r2SCAN gives CsLu2F7 in Cmmm a formation energy of -4.14 eV per atom.
HSE06 gives Rb2TlInS4 in C222 a calculated bandgap energy of 2.05 eV.
PBE gives perovskite LaNiO3 in R-3c a magnetic moment per atom of 0.11 μB/atom.
r2SCAN+rVV10 predicts that Sr2Cu3O4Cl2 in I4/mmm has a shear elastic modulus of 33 GPa and a Young's modulus (Y) of 86 GPa.
r2SCAN gives VReB2 in Amm2 a calculated bandgap energy of 0.00 eV.
r2SCAN gives Cs2HgTa2O7 in Imm2 an ion-clamped dielectric constant (r²SCAN) of 4.48.
r2SCAN predicts that KNaSnTe5 in I4/mcm has a magnetic moment per atom of 0.00 μB/atom.
r2SCAN predicts that Na2InGaTe4 in I-4 has a volume per atom of 36.1 Å3/atom.
r2SCAN predicts that Na5Ir3O12 in R-3 has a magnetic moment per atom of 0.10 μB/atom.
HSE06 gives TlSbSe2 in Pm a calculated bandgap energy of 0.78 eV. Measurements on TlSbSe2 (monoclinic, P21) find a band gap of 0.82 eV (single crystal).
r2SCAN gives CeIrPt2 in P4/mmm a magnetic moment per atom of 0.00 μB/atom.
PBEsol+DMFT at 1200 K with a fixed double counting, paramagnetic gives Co8H in P-3m1 (double counting: fixed, kelvin: 1200) a paramagnetic DMFT band gap of 0.0 eV, an effective mass enhancement from dynamical mean-field theory of 1.9, a γ per formula unit (DMFT) of 114.7 mJ/(mol K²), a DMFT long-time local moment along one axis in the paramagnetic state, maximum over sites of 0.9 Bohr magnetons and a largest unscreened (instantaneous) local moment along one axis within DMFT of 1.63 Bohr magnetons.
r2SCAN predicts that MnSeS in Pmn21 has a maximum altermagnetic spin splitting of 0.39 eV, an avg. altermagnetic splitting ΔE_avg of 0.075 eV and an energy of the lowest non-altermagnetic order relative to the lowest altermagnetic order of 20.3 meV per magnetic atom.
r2SCAN gives Li2PdTeO6 in R3 a volume per atom of 10.8 Å3/atom.
PBE gives Li3Rh5Ir4 in Imm2 a magnetic moment per atom of 0.00 μB/atom.
r2SCAN+U predicts that Mn11SiO24 in Pmmm has a maximum local magnetic moment of 2.53 Bohr magnetons, a magnetization of 0.11 T and an energy gain of the FM state over the most stable alternative spin configuration of -29 meV per magnetic atom.
r2SCAN+U gives CsNiO2 in Pna21 a formation energy of -1.16 eV per atom.
r2SCAN predicts that TcMn6Ir6 in P4/mmm has a magnetic moment per atom of 0.00 μB/atom.
r2SCAN+rVV10 predicts that BaHgBr2 in Fm-3m has a volume per atom of 31.3 Å3/atom.
r2SCAN gives Fe5Be2P in Ima2 a volume per atom of 10.3 Å3/atom.
PBE predicts that Cr4SiB4 in P-4m2 has a magnetic moment per atom of 0.00 μB/atom.
PBE gives LaSc2AcO6 in Pmc21 a magnetic moment per atom of 0.00 μB/atom.
PBE gives HgTe in Pa-3 a formation energy of -0.10 eV per atom. When HgTe (F-43m) is measured, the formation enthalpy is -33.9 kJ/mol, or -0.176 eV/atom (298 K).
HSE06 gives double perovskite Sr2VMoO6 a magnetic moment per atom of 0.00 μB/atom.